Calculations on V6MoIr (Amm2) with r²SCAN yield an abs. cross section per particle volume (small sphere in water, 400–700 nm) of 9.8 μm²/μm³ and an abs. cross section per particle volume (small sphere in water, 700–1350 nm) of 3.4 μm²/μm³.

Calculations on Pa2RhC2 (I4/mmm) with r²SCAN yield an abs. cross section per particle volume (small sphere in water, 400–700 nm) of 10 μm²/μm³ and an abs. cross section per particle volume (small sphere in water, 700–1350 nm) of 5.3 μm²/μm³.

Calculations on Cr3S4 (Fd-3m) with r²SCAN yield an abs. cross section per particle volume (small sphere in water, 400–700 nm) of 14 μm²/μm³ and an abs. cross section per particle volume (small sphere in water, 700–1350 nm) of 4.4 μm²/μm³.

With r²SCAN, we obtain for Ba2Pd6GaB (R-3m) an abs. cross section per particle volume (small sphere in water, 400–700 nm) of 19 μm²/μm³ and an abs. cross section per particle volume (small sphere in water, 700–1350 nm) of 7.2 μm²/μm³.

With r²SCAN, we obtain for La4Ni2Ga5 (P2/m) an abs. cross section per particle volume (small sphere in water, 400–700 nm) of 17 μm²/μm³ and an abs. cross section per particle volume (small sphere in water, 700–1350 nm) of 5.4 μm²/μm³.

Calculations on Mg3Ag4Al4 (Immm) with r²SCAN yield an abs. cross section per particle volume (small sphere in water, 400–700 nm) of 13 μm²/μm³ and an abs. cross section per particle volume (small sphere in water, 700–1350 nm) of 2.6 μm²/μm³.

Calculations on B2 LuZn with r²SCAN yield an abs. cross section per particle volume (small sphere in water, 400–700 nm) of 16 μm²/μm³ and an abs. cross section per particle volume (small sphere in water, 700–1350 nm) of 7.1 μm²/μm³.

With r²SCAN, we obtain for YScAl4 (F-43m) an abs. cross section per particle volume (small sphere in water, 400–700 nm) of 13 μm²/μm³ and an abs. cross section per particle volume (small sphere in water, 700–1350 nm) of 3.8 μm²/μm³.

With r2SCAN+rVV10, we obtain for SrY5Se6 (C2/m) an abs. cross section per particle volume (small sphere in water, 400–700 nm) of 46 μm²/μm³ and an abs. cross section per particle volume (small sphere in water, 700–1350 nm) of 7.5 μm²/μm³.

Calculations on Ca4YZn5 (P4/mmm) with r²SCAN yield an abs. cross section per particle volume (small sphere in water, 400–700 nm) of 27 μm²/μm³ and an abs. cross section per particle volume (small sphere in water, 700–1350 nm) of 7.8 μm²/μm³.

With r²SCAN, we obtain for Hf5ZrZn6 (Immm) an abs. cross section per particle volume (small sphere in water, 400–700 nm) of 13 μm²/μm³ and an abs. cross section per particle volume (small sphere in water, 700–1350 nm) of 4.0 μm²/μm³.

Calculations on Hf3Rh2Si3 (Cmcm) with r²SCAN yield an abs. cross section per particle volume (small sphere in water, 400–700 nm) of 13 μm²/μm³ and an abs. cross section per particle volume (small sphere in water, 700–1350 nm) of 5.6 μm²/μm³.

Calculations on Ti8CN4 (P-4m2) with r²SCAN yield an abs. cross section per particle volume (small sphere in water, 400–700 nm) of 17 μm²/μm³ and an abs. cross section per particle volume (small sphere in water, 700–1350 nm) of 4.9 μm²/μm³.

Calculations on ScTaN2 (R3m) with r²SCAN yield an abs. cross section per particle volume (small sphere in water, 400–700 nm) of 12 μm²/μm³ and an abs. cross section per particle volume (small sphere in water, 700–1350 nm) of 0.63 μm²/μm³.

Calculations on Pd4Cu7Au (P-3m1) with r²SCAN yield an abs. cross section per particle volume (small sphere in water, 400–700 nm) of 22 μm²/μm³ and an abs. cross section per particle volume (small sphere in water, 700–1350 nm) of 4.8 μm²/μm³.

With r²SCAN, we obtain for PdPtCu (I4mm) an abs. cross section per particle volume (small sphere in water, 400–700 nm) of 17 μm²/μm³ and an abs. cross section per particle volume (small sphere in water, 700–1350 nm) of 3.2 μm²/μm³.

Calculations on La2PdPt4Al3 (P-4m2) with r²SCAN yield an abs. cross section per particle volume (small sphere in water, 400–700 nm) of 19 μm²/μm³ and an abs. cross section per particle volume (small sphere in water, 700–1350 nm) of 5.5 μm²/μm³.

Calculations on HfRhIrAl (I-4m2) with r²SCAN yield an abs. cross section per particle volume (small sphere in water, 400–700 nm) of 16 μm²/μm³ and an abs. cross section per particle volume (small sphere in water, 700–1350 nm) of 2.8 μm²/μm³.

With r²SCAN, we obtain for Mg2Ni3Ge2 (R3m) an abs. cross section per particle volume (small sphere in water, 400–700 nm) of 22 μm²/μm³ and an abs. cross section per particle volume (small sphere in water, 700–1350 nm) of 7.1 μm²/μm³.

With r²SCAN, we obtain for ScPt9Sn2 (P4/mmm) an abs. cross section per particle volume (small sphere in water, 400–700 nm) of 9.4 μm²/μm³ and an abs. cross section per particle volume (small sphere in water, 700–1350 nm) of 2.9 μm²/μm³.

Calculations on ScZr3Sb2 (I4mm) with r²SCAN yield an abs. cross section per particle volume (small sphere in water, 400–700 nm) of 18 μm²/μm³ and an abs. cross section per particle volume (small sphere in water, 700–1350 nm) of 5.6 μm²/μm³.

With r²SCAN, we obtain for V5Mn3 (P4/mmm) an abs. cross section per particle volume (small sphere in water, 400–700 nm) of 9.2 μm²/μm³ and an abs. cross section per particle volume (small sphere in water, 700–1350 nm) of 4.1 μm²/μm³.

With r²SCAN, we obtain for SrRh6B4 (P6/mmm) an abs. cross section per particle volume (small sphere in water, 400–700 nm) of 22 μm²/μm³ and an abs. cross section per particle volume (small sphere in water, 700–1350 nm) of 6.0 μm²/μm³.

With r2SCAN+rVV10, we obtain for Ba2Pd4InBi3 (P-4m2) an abs. cross section per particle volume (small sphere in water, 400–700 nm) of 28 μm²/μm³ and an abs. cross section per particle volume (small sphere in water, 700–1350 nm) of 6.8 μm²/μm³.

With r²SCAN, we obtain for low-temperature Mn4Al11 an abs. cross section per particle volume (small sphere in water, 400–700 nm) of 9.1 μm²/μm³ and an abs. cross section per particle volume (small sphere in water, 700–1350 nm) of 3.6 μm²/μm³.

Calculations on YMgPt2Zn2 (P-3m1) with r²SCAN yield an abs. cross section per particle volume (small sphere in water, 400–700 nm) of 21 μm²/μm³ and an abs. cross section per particle volume (small sphere in water, 700–1350 nm) of 4.7 μm²/μm³.

With r²SCAN, we obtain for Ca3LaIr8 (P3m1) an abs. cross section per particle volume (small sphere in water, 400–700 nm) of 14 μm²/μm³ and an abs. cross section per particle volume (small sphere in water, 700–1350 nm) of 3.3 μm²/μm³.

Calculations on CaPd3V4O12 (R-3) with r2SCAN+U yield an abs. cross section per particle volume (small sphere in water, 400–700 nm) of 10 μm²/μm³ and an abs. cross section per particle volume (small sphere in water, 700–1350 nm) of 6.5 μm²/μm³.

Calculations on Ti2Be17 (P63/mmc) with r²SCAN yield an abs. cross section per particle volume (small sphere in water, 400–700 nm) of 16 μm²/μm³ and an abs. cross section per particle volume (small sphere in water, 700–1350 nm) of 5.4 μm²/μm³.

Calculations on Mg3Ni2PdIn3 (P-62m) with r²SCAN yield an abs. cross section per particle volume (small sphere in water, 400–700 nm) of 13 μm²/μm³ and an abs. cross section per particle volume (small sphere in water, 700–1350 nm) of 5.1 μm²/μm³.

Calculations on Ag9Zn2Al (P4/mmm) with r²SCAN yield an abs. cross section per particle volume (small sphere in water, 400–700 nm) of 27 μm²/μm³ and an abs. cross section per particle volume (small sphere in water, 700–1350 nm) of 0.94 μm²/μm³.

With r²SCAN, we obtain for FeIr8 (I4/mmm) an abs. cross section per particle volume (small sphere in water, 400–700 nm) of 7.2 μm²/μm³ and an abs. cross section per particle volume (small sphere in water, 700–1350 nm) of 1.9 μm²/μm³.